the gas-phase reaction B(NMe2)2(OH) → B(NMe2)2 + OH was studied in PBE0-D3(BJ), where its r(B-O), leaving ligand, reactant geometry equals 1.388 Å, its total Mayer-Wiberg bond order to the leaving ligand equals 1.05, its relaxed force constant of the bond that breaks equals 541 N/m, its QTAIM charge of the leaving ligand in the reactant equals -0.81 e and its vertical electronic dissociation energy (unrelaxed fragments) equals 592 kJ mol⁻¹.